Computed values

Q: What does r²SCAN give for CdI2-type cobalt dibromide?
A: The magnetic moment is 1.0 μ_B/atom.

Q: What does HISS give for a (100) thin film of iron digermanide (about 9 Å thick, with lead in place of the outermost germanium)?
A: The magnetic moment is 0.8 μ_B/atom.

Q: What does optB88-vdW give for FeRh4ZnSnPb (space group I-4m2)?
A: The magnetic moment is 0.5 μ_B/atom.

Task: estimate the PBEsol result for tetragonal MnPdAl$_2$ (space group P4/mmm).
Answer: magnetic moment 0.5 μ_B/atom

Task: estimate the r²SCAN result for the rhombohedral RbHoS$_2$ (11-20) surface (space group R-3m) (4.0 Å slab) (remark: not the ground state).
Answer: magnetic moment 1.0 μ_B/atom

Task: estimate the LDA result for the tetragonal plutonium ditelluride (101) surface (space group P4/nmm) (7.8 Å slab).
Answer: magnetic moment 1.7 μ_B/atom

Task: estimate the HSEsol result for the rhombohedral VTlF$_2$ (11-20) surface (space group R-3m) (9.8 Å slab).
Answer: magnetic moment 0.8 μ_B/atom

Q: What does HSE06 give for the orthorhombic Fe$_3$B$_4$ (010) surface (space group Immm) (4.4 Å slab)?
A: The magnetic moment is 0.9 μ_B/atom.

Task: estimate the HISS result for the tetragonal manganese disilicide (001) surface (space group I4/mmm) (14.6 Å slab).
Answer: magnetic moment 0.7 μ_B/atom

Q: What does PBEsol give for rhombohedral CoNi$_2$Zn (space group R-3m)?
A: The magnetic moment is 0.6 μ_B/atom.

Task: estimate the r²SCAN result for B1 plutonium telluride.
Answer: magnetic moment 2.9 μ_B/atom

Q: What does PBEsol give for the (100) surface of W2TiVO8 (space group Imm2) (10.1 Å film)?
A: The magnetic moment is 0.1 μ_B/atom.